Computed values

According to r2SCAN meta-GGA, Nb3V2Ge in Cmmm, No. 65 has an atomic volume of 15.9 Å³/atom.

According to DFT (PBEsol), BaAg2Ga2 in I4/mmm, No. 139 has a formation energy per atom of -0.32 eV/atom.

According to DFT (PBEsol), Hf3TiZn4 in Im-3m has a density of states within about 0.4 eV of the Fermi energy of 0.528 states/eV per atom, a G_VRH of 53.39 GPa, a modulus of elasticity (Hill average) of 140.4 GPa, a maximum zone-centre phonon frequency ω_max of the modelled cell of 252.6 cm⁻¹, a Hill-averaged Poisson ratio of 0.315 and a polycrystalline longitudinal elastic wave velocity v_l of 4.346 km/s.

At the r2SCAN meta-GGA level, Cu3Au-type PtCu3 shows a resistivity ρ at 300 K of 3.2 uOhm cm. When PtCu3 (Pm-3m) is measured, the resistivity is 2.7 μΩ cm (ordered L1_2, 298 K, phonon part only, residual resistivity subtracted).

According to TPSS, LuNiSiN in P4/nmm, No. 129 has a calculated energy band gap of 0.00 eV.

At the r²SCAN+rVV10 level, Cu2MgSiS3Te in Cm, No. 8 shows an atomic volume of 20.3 Å³/atom.

At the r2SCAN meta-GGA level, Ba2ZnIn3 in Cm, No. 8 shows a density of states within about 0.2 eV of the Fermi energy of 0.454 states/eV per atom, a Drude plasma energy ħω_p averaged over directions of 2.897 eV and a mean ρ_0 × λ over crystal directions of 30.39 10⁻¹⁶ Ω m².

At the HSE06 hybrid DFT level, Ca2IrNiO6 in I4/m, No. 87 (remark: doubtful: the run may have ended in a false, metastable or unconverged electronic or spin state) shows a formation energy per atom of -1.70 eV/atom.

At the MS-B86bl level, ZnTa2O6 in C2/m, No. 12 shows an electron band mass of 0.91 m₀.

According to r2SCAN meta-GGA, Zn2CdO3 in Immm, No. 71 has a formation energy per atom of -1.39 eV/atom.

At the DFT (PBEsol) level, B2PSb in R3m, No. 160 (+1.5% [0001] uniaxial strain) shows an atomic volume of 14.9 Å³/atom.

At the DFT-LDA level, ordered Zn2NBr0.5I0.5 in R-3m, No. 166 shows an atomic volume of 14.8 Å³/atom.

According to HSE06 hybrid DFT, TaMoZnPt in Pmmm has a density of states within about 0.2 eV of the Fermi energy of 0.564 states/eV per atom and an average Fermi velocity of 4.670 10⁵ m/s.

According to DFT (PBEsol), ordered In0.6Al0.4As in R3m, No. 160 (under 4 GPa) (remark: without LO-TO splitting) has a highest Γ-point phonon frequency of 381 cm⁻¹.

At the DSH level, TeCl3 in Cm, No. 8 (under 4 GPa) shows a calculated energy band gap of 4.35 eV.

According to DFT (PBEsol), CsNaCdSnS4 in I-4 has a formation energy per atom of -0.84 eV/atom.

According to DFT (PBEsol), In3AlN3Sb in R3m (remark: without LO-TO splitting) has a highest Γ-point phonon frequency of 587 cm⁻¹.

According to SevenNet-0+D3(BJ) (machine-learned potential), KNO2 in C2, No. 5 has a G_VRH of 5.54 GPa, a modulus of elasticity (Hill average) of 15.03 GPa, a Hill-averaged Poisson ratio of 0.356, a polycrystalline longitudinal elastic wave velocity v_l of 3.629 km/s, a transverse wave speed c_T in a polycrystalline solid of 1.716 km/s and an elastic Debye temperature θ_D of 216.3 K.

According to PET-OMat-S (machine-learned potential), BaNi2Si in Pmmn has a bulk modulus K of 61 GPa.

According to r2SCAN meta-GGA, Sr2HgF6 in Immm, No. 71 has an ε_∞ (isotropic average) of 2.490 and a static refractive index n(0) averaged over directions of 1.578.

At the r²SCAN+D3(BJ) level, AcF2I in P-3m1, No. 164 (-0.8% [1-100] uniaxial strain) shows an energy relative to the unstrained structure of 0.428 meV per atom and an applied uniaxial stress (σ > 0 for tension) of -0.714 GPa.

According to DFT (PBEsol), Cu2ZrTe3 in C2/m, No. 12 has a density of states within about 0.4 eV of the Fermi energy of 0.156 states/eV per atom.

According to PET-OMat-S (machine-learned potential), Cu2NiZrO4 in P2/m has an atomic volume of 12.7 Å³/atom.

At the DFT-LDA level, InGaS2 in R3m shows a directionally averaged hole effective mass (harmonic mean) of 0.287 m₀.

At the r²SCAN+D3(BJ) level, Hf2TiTe6 in P-3m1, No. 164 (+2% (0001) biaxial strain, out-of-plane dimension fixed) (remark: doubtful) shows an energy relative to the unstrained structure of 7.285 meV per atom.

According to DFT (PBEsol), MgRuZn in Imma has an atomic volume of 15.5 Å³/atom.

At the mBEEF level, Zr2CS MAX phase in P63/mmc, No. 194 shows a density of states within about 0.2 eV of the Fermi energy of 0.215 states/eV per atom.

At the r²SCAN+SOC level, Ti4CP2N in P-3m1, No. 164 shows a formation energy per atom of -1.37 eV/atom.

According to r²SCAN+rVV10, TaWSe2Te2 in P3m1, No. 156 (under biaxial strain of +0.5% in the (0001) plane) has a (0001) out-of-plane strain of -0.203 %.

At the DFT (PBEsol) level, NiZrF6 in Fm-3m (-1.5% biaxial strain in the (001) plane) shows a net magnetization of 0.25 μB/atom.

At the r2SCAN meta-GGA level, ordered InP0.5As0.5 in P3m1, No. 156 (under biaxial strain of +2.4% in the (0001) plane) shows a calculated energy band gap of 0.40 eV.

According to r2SCAN meta-GGA, Cu3Au-type Ni3In has a net magnetization of 0.23 μB/atom.